First-principles data

Ga$_3$InZn$_2$O$_8$ in No. 166 by MACE-MPA-0 (machine-learned potential) (remark: without LO-TO splitting) => highest-frequency Γ mode without LO–TO splitting 618 1/cm
GaInSe$_2$, 2D slab, in-plane ε$_{xx}$ = ε$_{yy}$ = +1.5% by r2SCAN (remark: doubtful) => IP 6.00 eV
cubic SrF2 in Fm-3m, +2.4% biaxial strain in the (110) plane by GW (G0W0 from PBE) => computed minimum direct band gap 10.15 eV
Zr$_5$Te$_2$Se$_2$ in No. 12 by MACE-MPA-0 (machine-learned potential) => Voigt–Reuss–Hill shear modulus 36.11 GPa, Young's modulus E in the Hill approximation 91.49 GPa
SnSe$_2$, 2D slab, in-plane ε$_{xx}$ = ε$_{yy}$ = +1% by HSE06@PBE => computed minimum direct band gap 1.738 eV
Sn$_2$CO$_2$ in No. 119 by PBE+D3(BJ) => a-axis length 3.498 Å, c 11.83 Å, crystallographic density D$_x$ 6.456 g/cc, average nearest-neighbor distance 2.042 Å
FeTiSr$_2$O$_6$ in No. 225 by r2SCAN => average DOS within approximately ±0.2 eV of the Fermi level 0.142 states/eV per atom, electron spin polarization in an energy window around E$_F$ 99.91 %, largest local spin magnetic moment μ$_{spin}$ 3.264 μB
NiCoGeSi in No. 4, biaxially strained by -1.5% in the (100) plane by PBE => electronic DOS g(E$_F$) 0.481 states/eV per atom, total energy per atom referenced to zero strain 4.291 meV atom⁻¹, mean biaxial stress (tension positive) -3.739 GPa
VS$_2$, 2D slab, uniaxial ΔL/L$_0$ = +0.75% along the in-plane direction orthogonal to a shortest lattice vector by r2SCAN => work function Φ 5.62 eV
wurtzite GaAs in P63mc, -2.25% uniaxial strain along [11-20], other dimensions held by r2SCAN => lowest ω$_{opt}$(Γ) (< 0 if imaginary) 58.60 1/cm
Sr2HfTiO6 in Amm2, +3% shear strain between [001] and [100] by r2SCAN (remark: doubtful) => m$_h$* (harmonic average over directions) 1.352 m_0
TaMn$_3$Li$_2$O$_8$ in No. 12 by PBE => total magnetic moment per atom 0.28 Bohr magnetons per atom
BiSbGa2Te6, sheet by GLLB-SC => m$_e$* 0.23 m_0
CuY in No. 221 by PBEsol => average DOS within approximately ±0.2 eV of the Fermi level 0.582 states/eV per atom, average Fermi velocity 5.840 10⁵ m/s, T$_m$ 1217 K [experiment: melting point 1220 K (B2)]
Re6IrPd in P-6m2 by PBEsol => V/N 14.4 Å^3/atom
MoHfTi$_2$C$_4$ in No. 12, [010] axis strained uniaxially by +2.4% by r2SCAN => longest Hf–X distance (X = first-shell neighbor) 2.262 Å, ⟨ε$_⊥$⟩ -0.494 %
2H-ScCuO2 in P63/mmc, at 3 GPa by HSE06 => computed band gap E$_g$ 3.81 eV [experiment: ScCuO2 (phase not stated) at ambient pressure: band gap 3.5 eV]
AlIn$_2$ScO$_6$ in No. 8 by PBE => mean bond length between the In site and its 4 nearest neighbours 2.121 Å
InAg$_2$Au in No. 225, P = 6 GPa by PBE => a-axis length 6.600 Å, crystallographic density D$_x$ 12.19 g/cc, average nearest-neighbor distance 2.858 Å, minimum distance from Ag to its nearest neighbors 2.858 Å, longest Ag–X distance (X = first-shell neighbor) 2.858 Å, change in cell volume -5.566 %
Hg$_2$SnCdS$_4$ in No. 47 by r2SCAN => V/N 21.6 Å^3/atom
CuO in F-43m by PBEsol => average DOS within approximately ±0.2 eV of the Fermi level 1.154 states/eV per atom, average Fermi velocity 2.818 10⁵ m/s
TaOS in Cmmm, on the lattice of TaOSe by PBEsol => average DOS within approximately ±0.2 eV of the Fermi level 0.543 states/eV per atom
GaTlSeTe in No. 187, biaxially strained by -1.5% in the (0001) plane by PBE+D3(BJ) => strain along the (0001) plane normal 1.115 %
AsSbSTe$_2$ in No. 160, P = 4 GPa by PBE+D3(BJ) => lowest ω$_{opt}$(Γ) (< 0 if imaginary) 57.87 1/cm